First-principles data

Crystal; Space group; Case; Method; Remark; Tungsten-183 isotropic HFCC [MHz]
wurtzite GaN; P63mc; interstitial W, charge +3, spin 1/2, about Cs symmetry, nucleus: W with 5 N at 1.97 to 2.49 Å and 1 Ga at 2.40 Å, part of the defect and with the most spin; PBEsol on HSE06 geometries; "transition-metal guests' couplings missed their lab check; much of the isotropic part may be the PAW potential's error; the PAW potential made test molecules' isotropic parts too large; the orbital term is left out, and may be large; the isotropic part lacks core polarization"; -90.1
4H-SiC; -; W substitutional on Si, 4H polytype, charge -1, spin 3/2, on the hexagonal site of Si, about C3v symmetry, nucleus: W with 4 C at 2.03 to 2.09 Å, part of the defect and with the most spin; HSE06; "transition-metal guests' couplings missed their lab check; much of the isotropic part may be the PAW potential's error; the PAW potential made test molecules' isotropic parts too large; the orbital term is left out, and may be large; the isotropic part lacks core polarization; in a test radical the isotropic part was over 25% off the all-electron value"; -61.1